amorphous oxide with a metal composition of In:Ga:Zn = 5:1:6, O atom (bonded to 1 In, 1 Ga and 1 Zn; 3.00 Å from the defect) at an O vacancy holding one H (charge -1; as H on metal; the missing O was bonded to 1 In, 1 Ga and 1 Zn; nearest metals Ga at 1.6 Å, In at 2.2 Å, Zn at 2.9 Å, In at 3.3 Å and In at 3.5 Å) by HSE06 on r2SCAN geometries (remark: such values missed their lab check; a learned potential made the glass; it may ionize in a larger cell; metals trap two of the electrons, and in HSE06 such forms are almost never as stable as charge +1) -> ¹⁷O quadrupole coupling C_Q (eQV_zz/h) 3.40 MHz
atomic H adsorbed on Mo(110) precovered with 1.7 (Cp) per nm², 1.75 nm² cell by optB88-vdW//rev-vdW-DF2 (remark: the same calculation in rev-vdW-DF2 missed its lab check on clean surfaces; the clean surface's cell may differ in width) -> adsorption energy relative to that on the clean surface (positive = destabilized) 0.02 eV
pair of neutral H and Br atoms in vacuum, vs. Ecm, classical scattering on the repulsive part of V(r), lowest state found by scalar-relativistic LDA (remark: not checked against measurements) -> σm at 100 eV 0.914 Å², σm at 300 eV 0.403 Å², σm at 1000 eV 0.141 Å², σm at 3000 eV 0.0450 Å²
gas-phase reaction AlH2(N(CH3)2) → AlH(N(CH3)2) + H by a collision-limit estimate on ωB97M-V//PBE0-D3(BJ) with Lindemann falloff (remark: not checked against measurements) -> upper bound on the rate constant as log10(k/s⁻¹), 300 °C, 100 Pa N₂ -16.5
gaseous SiOF2, name: difluorooxosilicon by binary-encounter-Bethe (BEB) theory on Hartree-Fock orbitals with an ωB97M-V threshold (remark: not checked against measurements) -> ionization rate constant Kiz for Maxwellian electrons at Te = 2 eV 4.6e-17 m³/s, ionization rate constant Kiz for Maxwellian electrons at Te = 3 eV 4.9e-16 m³/s, ionization rate constant Kiz for Maxwellian electrons at Te = 5 eV 4.1e-15 m³/s, ionization rate constant Kiz for Maxwellian electrons at Te = 10 eV 2.7e-14 m³/s
alpha-Al₂O₃ (No. 167), Co substitutional on Al by r2SCAN with HSE06 band edges (remark: a further charge may be stable; the carriers may be the host's own; a charge may not be stable; this method missed its lab check) -> upper limit of the stable charge-state range 2 e
gas-phase dissociative ionization e⁻ + BHMeCl → BHCl⁺ + CH3 + 2 e⁻ by B2GP-PLYP-D3(BJ)//ωB97X-D3(BJ) (remark: not checked against measurements) -> thermochemical threshold at 0 K 11.95 eV
a single Mo adatom on Ag(100) by r2SCAN+rVV10 -> minimum adatom–Ag distance in the ground-state adsorption geometry 2.84 Å, Δz from the clean surface's topmost atom, at the most stable binding site 1.92 Å, Bader charge at the lowest-energy site 0.39 e, absolute Hirshfeld spin moment of the adatom at its most stable site 4.47 μB
an O vacancy with added H near the interface of Al2O3 on GaN(0001), 0.8 Å into the amorphous Al2O3 from interface 1, the Ga face, (0001), of GaN against Al2O3 by r2SCAN (remark: one site in one model; a lower structure may be missing; includes a wider rearrangement of the stack; not checked against measurements) -> binding energy (positive if bound) relative to interstitial H 5.1 Å into the amorphous Al2O3 (Fermi level at mid-gap of GaN) -0.05 eV
gaseous AlH3(py), name: trihydrido(pyridine)aluminium by ωB97M-V//ωB97X-D3(BJ) -> cation relaxation energy (E_relaxed − E_neutral geometry) -1.09 eV, energy change on structural relaxation of the anion after vertical electron attachment -0.30 eV
pseudomorphic Ru on Nb(100) by PBEsol (remark: the same calculation in r2SCAN+rVV10 missed its lab check on wetting) -> per-atom energy of deposited monolayer 1 relative to the unstrained bulk metal (negative if the film wets the substrate) -0.47 eV, energy cost per atom of growing monolayer 2 from strain-free bulk metal 0.92 eV, energy cost per atom of growing monolayer 3 from strain-free bulk metal 0.68 eV, first-monolayer wetting energy per unit area relative to the bulk metal (negative = wetting) -0.70 J/m^2, per-atom atomization energy of the first adsorbed monolayer, to free atoms and the bare substrate 8.23 eV, ΔE_bury per atom (first ML beneath one substrate layer) 0.27 eV
Si(100)-(2×1):H, one H per surface dimer atom, reaction Si-H* + SiH3(NiPr2) → Si-SiH3* + HNiPr2 (ligand exchange on a hydrogen-ended surface), 1.18 nm² slab cell by RPBE//r2SCAN+rVV10 (remark: not checked against measurements) -> ΔE‡ (from the adsorbed state) 1.21 eV, saddle-point energy relative to the separated reactants 1.52 eV, reverse barrier height with respect to the products in their adsorbed state 1.25 eV, maximum uphill energy along the full pathway through desorption, from any state to any later one 1.52 eV